Computed values

Ni diffusion in bulk fcc Al
functional: DFT (PBEsol)
remark: the same calculation in r2SCAN missed its lab check
Ni–V pair migration energy (Al sites): 0.89 eV
migration barrier of the Ni interstitial or interstitialcy: 1.00 eV